Simulation summary

a Si dangling bond (backed by three Si) with added H near the interface of SiO2 on Si(001) (model 3), 0.9 Å into the Si from interface 2 | DFT-HSE06 (remark: one site in one model; shallow levels aren't counted; a lower structure may be missing) | charge state of lowest formation energy over the whole Si band gap: 0.00 e